Within HSE06+D3(BJ), BiSAt (space group P21/m) (+1.5% uniaxial strain along [100]) is found to have a theoretical minimum direct band gap of 1.926 eV.